Computed values

OH-terminated amorphous HfO2 (6.7 OH nm⁻²), reaction O-H* + HfI4 → O-HfI3* + HI at a full inhibitor layer of butylphosphonic acid (bound by BuPO3H2 + OH* → PC4H10O3* + H2O; 3.3 per nm²), less one molecule per cell,, 1.19 nm² periodic slab, gas held at 10 Pa; transition-state theory on r2SCAN+rVV10 (remark: not checked against measurements; from a constrained structure, not a true saddle; one patch of a glass that a learned potential made; the products lie above the transition state; with estimated vibrations); log10 of the prefactor of the reaction from the adsorbed state in s⁻¹ (250 °C) 12.3; log10 of the rate constant of the reaction from the adsorbed state in s⁻¹ (250 °C) 3.4
methylated amorphous SiO2 (a model of SiOCH), with 2.8 Si-CH3 and 1.4 OH per nm², reaction O-[C3H9Si]* + HfCl4 → O-HfCl3* + [C3H9Si]Cl at a full inhibitor layer of (dimethylamino)trimethylsilane (bound by SiMe3(NMe2) + H* → SiC3H9* + C2H7N; 0.7 per nm²), 1.45 nm² cell, gas at 10 Pa; transition-state theory on r2SCAN+rVV10 (remark: not checked against measurements; one patch of a glass that a learned potential made; the slab may have a lower form; with estimated vibrations); log10 of the prefactor of the reaction from the adsorbed state in s⁻¹ (250 °C) 12.7; log10 of the rate constant of the reaction from the adsorbed state in s⁻¹ (250 °C) 0.4
OH-terminated amorphous Ta2O5 (4.7 OH nm⁻²), reaction O-H* + MoCl5 → O-MoCl4* + HCl at a full inhibitor layer of aniline (bound by aniline + OH* → C6H6N* + H2O; 3.9 per nm²), less one molecule per cell,, 1.27 nm² periodic slab, gas held at 10 Pa; transition-state theory on r2SCAN+rVV10 (remark: not checked against measurements; one patch of a glass that a learned potential made; the adsorbed precursor is ionized, so this holds only at about one per cell; the slab has a lower form; with estimated vibrations); log10 of the prefactor of the reaction from the adsorbed state in s⁻¹ (400 °C) 12.3; log10 of the rate constant of the reaction from the adsorbed state in s⁻¹ (400 °C) 7.4
bare (0001) face of cobalt, reaction [C5H14NSi]* + CoCp2 → C5H5* + [C5H14NSi]Co(C5H5)* (CoCp2 = bis(cyclopentadienyl)cobalt) at a full inhibitor layer of (dimethylamino)trimethylsilane (bound by SiMe3(NMe2) → SiC5H14N* + ½ H2; 2.0 per nm²), less one molecule per cell,, 1.47 nm² periodic slab, gas held at 10 Pa; transition-state theory on r2SCAN+rVV10 (remark: not checked against measurements; from a constrained structure, not a true saddle; with estimated vibrations); log10 of the prefactor of the reaction from the adsorbed state in s⁻¹ (250 °C) 11.2; log10 of the rate constant of the reaction from the adsorbed state in s⁻¹ (250 °C) -11.4
bare (0001) face of ruthenium, reaction [I]* + Hf(NMe2)4 → NMe2* + [I]Hf(NMe2)3* (Hf(NMe2)4 = tetrakis(dimethylamido)hafnium) at a full inhibitor layer of iodoethane (bound by EtI → C2H4* + I* + ½ H2; 2.5 per nm²), less one molecule per cell,, 1.57 nm² periodic slab, gas held at 10 Pa; transition-state theory on r2SCAN+rVV10 (remark: not checked against measurements; with estimated vibrations); log10 of the prefactor of the reaction from the adsorbed state in s⁻¹ (250 °C) 13.1; log10 of the rate constant of the reaction from the adsorbed state in s⁻¹ (250 °C) 5.9
amorphous WO3 with 4.1 OH per nm² (a model of tungsten's native oxide), reaction MoCl5 → MoCl4* + Cl* at a full inhibitor layer of butylphosphonic acid (bound by BuPO3H2 + OH* → PC4H10O3* + H2O; 1.4 per nm²), less one molecule per cell,, 1.46 nm² cell, gas at 10 Pa; transition-state theory on r2SCAN+rVV10 (remark: not checked against measurements; an unconfirmed saddle; one patch of a glass that a learned potential made; with estimated vibrations); log10 of the prefactor of the reaction from the adsorbed state in s⁻¹ (400 °C) 13.8; log10 of the rate constant of the reaction from the adsorbed state in s⁻¹ (400 °C) 12.6
bare (110) face of tungsten, reaction [CH2O]* + Hf(NMe2)4 → NMe2* + [CH2O]Hf(NMe2)3* (Hf(NMe2)4 = tetrakis(dimethylamido)hafnium) at a full inhibitor layer of trimethoxy(propyl)silane (bound by Si(nPr)(OMe)3 → SiC5H13O2* + CH2O* + ½ H2; 2.0 per nm²), 1.48 nm² periodic slab, gas held at 10 Pa; transition-state theory on r2SCAN+rVV10 (remark: not checked against measurements; an unconfirmed saddle; with estimated vibrations); log10 of the prefactor of the reaction from the adsorbed state in s⁻¹ (250 °C) 8.5; log10 of the rate constant of the reaction from the adsorbed state in s⁻¹ (250 °C) -11.6
Ge(100)-(2×1):H with one H per dimer atom, reaction Ge-H* + PH3 → Ge-PH2* + H2, 1.28 nm² periodic slab, gas held at 10 Pa; transition-state theory on r2SCAN+rVV10 (remark: this method missed its lab check on sticking probabilities; with estimated vibrations); log10 of the prefactor of the reaction from the adsorbed state in s⁻¹ (250 °C) 11.6; log10 of the rate constant of the reaction from the adsorbed state in s⁻¹ (250 °C) -7.6
bare (111) face of copper, reaction [C5H7O2]* + Hf(OiPr)4 → OiPr* + [C5H7O2]Hf(OiPr)3* (Hf(OiPr)4 = tetraisopropoxohafnium) at a full inhibitor layer of acetylacetone (enol) (bound by Hacac → C5H7O2* + ½ H2; 2.7 per nm²), 1.48 nm² periodic slab, gas held at 10 Pa; transition-state theory on r2SCAN+rVV10 (remark: not checked against measurements; an unconfirmed saddle; with estimated vibrations); log10 of the prefactor of the reaction from the adsorbed state in s⁻¹ (250 °C) 13.1; log10 of the rate constant of the reaction from the adsorbed state in s⁻¹ (250 °C) 5.4
bare TiN(100), reaction [C2H3O2]* + Ru(EtCp)2 → EtCp* + [C2H3O2]Ru(EtCp)* (Ru(EtCp)2 = bis(ethylcyclopentadienyl)ruthenium) at a full inhibitor layer of acetic acid (bound by AcOH → C2H3O2* + ½ H2; 5.6 per nm²), 1.78 nm² cell, gas at 10 Pa; transition-state theory on r2SCAN+rVV10 (remark: not checked against measurements; from a constrained structure, not a true saddle; with estimated vibrations); log10 of the prefactor of the reaction from the adsorbed state in s⁻¹ (250 °C) 13.5; log10 of the rate constant of the reaction from the adsorbed state in s⁻¹ (250 °C) -33.3
hydroxylated m-ZrO2(-111) with 4.5 bridging OH/nm², reaction Hf(MeCp)2Me(OMe) → Hf(MeCp)2(OMe)* + Me* (Hf(MeCp)2Me(OMe) = methoxo(methyl)bis(methylcyclopentadienyl)hafnium), 1.33 nm² periodic slab, gas held at 10 Pa; transition-state theory on r2SCAN+rVV10 (remark: this method missed its lab check on sticking probabilities; includes a rearrangement of the surface; with estimated vibrations); log10 of the prefactor of the reaction from the adsorbed state in s⁻¹ (250 °C) 13.6; log10 of the rate constant of the reaction from the adsorbed state in s⁻¹ (250 °C) 4.1
amorphous Si3N4 surface with 4.3 NH2 nm⁻² and 4.3 NH nm⁻², reaction N-H* + Ru(PhEt)(Et-chd) → N-Ru(Et-chd)(PhEt·H)* (Ru(PhEt)(Et-chd) = (1-ethyl-1,4-cyclohexadiene)(ethylbenzene)ruthenium) at a full inhibitor layer of acetylacetone (enol) (bound by Hacac + NH2* → C5H7O2* + NH3; 3.4 per nm²), 1.16 nm² periodic slab, gas held at 10 Pa; transition-state theory on r2SCAN+rVV10 (remark: not checked against measurements; crowded by its periodic images; from a constrained structure, not a true saddle; its edge-sharing tetrahedra may be unusually reactive; one patch of a glass that a learned potential made; the slab has a lower form; with estimated vibrations); log10 of the prefactor of the reaction from the adsorbed state in s⁻¹ (250 °C) 12.6; log10 of the rate constant of the reaction from the adsorbed state in s⁻¹ (250 °C) -65.4
OH-terminated amorphous TiO2 (4.1 OH nm⁻²), reaction MoCl5 → MoCl4* + Cl* at a full inhibitor layer of ethanol (bound by EtOH + OH* → C2H5O* + H2O; 4.1 per nm²), 1.46 nm² periodic slab, gas held at 10 Pa; transition-state theory on r2SCAN+rVV10 (remark: not checked against measurements; from a constrained structure, not a true saddle; one patch of a glass that a learned potential made; the top lies beyond the product, and no barrier on the way was located; with estimated vibrations); log10 of the prefactor of the reaction from the adsorbed state in s⁻¹ (400 °C) 13.2
amorphous Al2O3 (7.2 OH per nm²) with Ru(tmm)(CO)3 chemisorbed as O-Ru(CO)3(tmm·H)* via H transfer from O-H* to the tmm ligand, reaction Ru(CO)3(tmm·H)* + H2 → RuH(CO)3* + tmm·H2, 1.11 nm² periodic slab, gas held at 10 Pa; transition-state theory on r2SCAN+rVV10 (remark: not checked against measurements; one patch of a glass that a learned potential made; the precursor's own reaction is doubtful; the slab has a lower form); log10 of the prefactor of the reaction from the adsorbed state in s⁻¹ (250 °C) 11.3; log10 of the rate constant of the reaction from the adsorbed state in s⁻¹ (250 °C) -1.5
Cu2O(100) with 5.6×10¹⁴ cm⁻² bridging OH (copper native oxide model), reaction O-H* + HfCl4 → O-HfCl3* + HCl at a full inhibitor layer of bis(dimethylamino)dimethylsilane (bound by SiMe2(NMe2)2 + H* → SiC4H12N* + C2H7N; 1.4 per nm²), less one molecule per cell,, 1.43 nm² periodic slab, gas held at 10 Pa; transition-state theory on r2SCAN+rVV10 (remark: not checked against measurements; from a constrained structure, not a true saddle; the true top may be higher; with estimated vibrations); log10 of the prefactor of the reaction from the adsorbed state in s⁻¹ (250 °C) 13.1; log10 of the reaction probability per collision (250 °C) 0.0